Calculated properties

Q: What does ωB97M-V//ωB97X-D3(BJ) give for the gas-phase dissociative ionization e⁻ + CH2SiMe3 → CH3Si(CH)(CH3)2 + H⁺ + 2 e⁻ (parent molecule: trimethylsilylmethyl radical) (remark: not checked against measurements)?
A: The 0 K thermochemical threshold energy is 17.80 eV.

Q: What does transition-state theory on r2SCAN+rVV10 give for butanethiol adsorbed on amorphous WO3 with 4.1 OH/nm² (model of the native oxide on W) (in-plane cell area 1.46 nm²) (remark: not checked against measurements; one patch of a glass that a learned potential made)?
A: The Arrhenius desorption activation energy of the intact molecule at 250 °C is 0.78 eV, the log10(A_des / s⁻¹) for molecular desorption at 250 °C is 17.2, the log10 of the molecular desorption rate constant in s⁻¹ at 150 °C is 8.0, the log10 of the molecular desorption rate constant in s⁻¹ at 250 °C is 9.8, the log10 of the molecular desorption rate constant in s⁻¹ at 350 °C is 10.9 and the log10 of the molecular desorption rate constant in s⁻¹ at 450 °C is 11.8.

Q: What does DFT-PBEsol give for the band of the Si-H stretch of SiH bonded to C and two Cl (one mode per cell) at the reacting site after the step SiH2Cl2(g) → SiHCl2* + H* (at the two atoms of one dimer (bare Si and bare C)) on clean Si(001)-2×1 (2.4 nm² cell) (remark: the product may have lower forms)?
A: The harmonic frequency is 2146 cm^-1.

Q: What does r2SCAN + Boltzmann transport with a constant relaxation time give for Zr5CuSb3 [P63/mcm] (r2SCAN structure) (remark: this method missed its lab check on Hall coefficients for a constant mean free path; so anisotropic that a polycrystal's value can lie far from the mean)?
A: The ordinary Hall effect (OHE) coefficient in a weak a-axis magnetic field at 295 K (negative for electrons) is 4.41 ×10⁻¹⁰ m³/C, the ordinary Hall coefficient R_0 in the low-field limit (T = 295 K, H ∥ c, negative for electrons) is -15.9 ×10⁻¹⁰ m³/C and the orientationally averaged weak-field ordinary Hall coefficient at 295 K is -2.35 ×10⁻¹⁰ m³/C.

Task: estimate the ωB97M(2)//PBE0-D3(BJ) result for the gas-phase reaction BMe2(tBu) → BHMe2 + Me2C=CH2 (remark: the same calculation in ωB97M-V missed its lab check).
Answer: ΔH‡ (298 K), one step 137.5 kJ mol⁻¹

Task: estimate the DD-r2SCAN result for Pb_Si in β-silicon nitride (total magnetic moment 0 μB for q = 0 and 1 μB for q = -1) (remark: one charge is never the lowest (negative U); such values missed their lab check).
Answer: E_em for electron capture at q = 0 (vertical, if radiative) 1.39 eV, E_opt (vertical), electron photoionization to the conduction band from charge -1 3.44 eV, E_em^vert (h⁺ capture, initial q = -1) 3.51 eV and vertical optical transition energy for hole ionization at q = 0 5.56 eV

Q: What does RPBE//rev-vdW-DF2 give for the reaction Ti(C2H5)I3* → TiI3* + C2H5* on Al-terminated Al3Ti(110) (remark: the saddle has no imaginary mode on a rigid slab)?
A: The energy barrier for the surface reaction from the adsorbed initial state is 0.25 eV.

Task: estimate the optB88-vdW on rev-vdW-DF2 geometries result for an ordered monolayer of the thiol C11H24S (R-SH → RS* + H*, R = undecyl, H* on a surface anion) on bare monoclinic HfO2(-111) (4.58 molecules per nm², 2 per cell) (remark: not checked against measurements; protons moved, so the layer isn't quite the equation's product).
Answer: reaction energy per molecule relative to the uncoated surface and gas-phase molecules (negative = favorable) -2.43 eV

Q: What does r2SCAN with spin–orbit coupling + Boltzmann transport with a constant mean free path give for Mo5Ge3 [I4/mcm] (r2SCAN structure) (remark: the same calculation in r2SCAN missed its lab check)?
A: The ordinary Hall effect (OHE) coefficient in a weak a-axis magnetic field at 295 K (negative for electrons) is -5.58 ×10⁻¹⁰ m³/C, the ordinary Hall coefficient R_0 in the low-field limit (T = 295 K, H ∥ c, negative for electrons) is 1.47 ×10⁻¹⁰ m³/C and the orientationally averaged weak-field ordinary Hall coefficient at 295 K is -3.23 ×10⁻¹⁰ m³/C.

Q: What does ωB97X-D3(BJ) give for gaseous TiHF2⁺ (singlet, cation of: difluorohydridotitanium)?
A: The Hirshfeld atomic charge of Ti is 1.22 e, the Hirshfeld atomic charge of H is -0.01 e and the Hirshfeld charge q(F) per atom is -0.10 e.

Task: estimate the PBEsol on HSE06 geometries result for the V_O-V_O complex in A-lanthana (charge +1, spin 1/2, on the O site with 6 La at a mean 2.73 Å and the O site with 4 La at a mean 2.39 Å, about Cs symmetry, nucleus: La with 5 O at 2.32 to 2.77 Å, 4.09 Å from the atom with the most spin, mean of 2 alike).
Answer: Voronoi spin population of the atom 0.132 electrons

Q: What does PBEsol ΔSCF on r2SCAN+rVV10 geometries give for a C atom (in C5H13O2Si; bonded to 3 H and C) of the adsorbed product of the step O-H* + Si(nPr)(OMe)3 → O-Si(nPr)(OMe)2* + MeOH on am-SiO2 with a surface OH concentration of 4.1 per nm² (coverage 0.69 × 10¹⁴ cm⁻²) (remark: its lab check passed, but had no case like this; one small patch, and a learned potential made the glass; the surface is metastable, as it has a lower form; the product may have lower forms)?
A: The C 1s binding energy (referenced to the vacuum level of the adsorbate-free surface, calibrated to one measured line) is 290.68 eV.

Task: estimate the r2SCAN ΔSCF on r2SCAN+rVV10 geometries result for a C atom (bonded to 2 H, C and S) of intact adsorbed EtSH on bare α-Al2O3(0001) (coverage 0.73 per nm²) (remark: its lab check passed, but had no case like this).
Answer: C 1s binding energy (referenced to the vacuum level of the adsorbate-free surface, calibrated to one measured line) 291.30 eV

Task: estimate the RPBE//rev-vdW-DF2 result for N(CH3)3 on the Al/Rh-terminated (110) surface of RhAl (remark: the same calculation in rev-vdW-DF2 missed its lab check).
Answer: surface binding energy of the adsorbate, E_b (negative if bound) -0.12 eV and formation energy w.r.t. CH4(g) + NH3(g) + H2(g) 3.05 eV

Q: What does PW6B95-D3(BJ)//ωB97X-D3(BJ) give for the reactant complex of the gas-phase reaction WCl5 + SiH(OSiH3)3 → W(Si(OSiH3)3)Cl4 + HCl (doublet; second reactant: a molecular model of a hydride; surface modeled: silica) (remark: not checked against measurements; strong spin-orbit coupling is left out)?
A: The H_rel (298 K, separated reactants as zero) is -59.4 kJ mol⁻¹.

Q: What does DFT-r2SCAN give for an O atom (bonded to 1 In, 1 Ga and 1 Zn; 2.74 Å from the defect) at an O vacancy (charge +2; the missing O was bonded to 4 In; nearest metals In at 2.1 Å, In at 2.2 Å, In at 2.6 Å, In at 2.9 Å and In at 3.5 Å) in amorphous In-Ga-Zn oxide (In:Ga:Zn = 2:1:1) (remark: not checked against measurements; a learned potential made the glass; without the cell's charged background, about 0.2 eV higher per unit of positive charge; with the core hole its sign may differ)?
A: The O 1s binding energy shift without final-state effects, relative to the O average in the defect-free film is -0.23 eV and the change in the atom's initial-state O 1s binding energy on introducing the defect is 0.02 eV.